{"compound": "α-cristobalite SiO2(101) with 4.9 single silanols per nm²", "system": "band of the rock of CH3 bonded to C (mixed with the twist of CH2 bonded to C and Zn; 2 modes per cell) at the reacting site after the step Hf-O-H* + ZnEt2 → Hf-O-ZnEt* + C2H6 (earlier: HfCl4 binds at O-H and loses Cl as HCl, then H2O replaces the grafted group's Cl with OH, releasing HCl (three times)), 1.6 nm² cell", "method": "PBEsol", "remark": "such values missed their lab check in r2SCAN+rVV10; another conformer than in r2SCAN+rVV10; the product may have lower forms", "harmonic vibrational frequency (intensity-weighted average) [cm-1]": 914}